formula  case  theory  remark  energy change on moving the solute from a substitutional site in bulk Cu to the most stable segregation site [eV]
Ru at the Σ13 (510)[001] symmetric tilt grain boundary in fcc Cu  one solute atom per 0.98 nm²  RPBE  the same calculation in r2SCAN missed its lab check  -0.01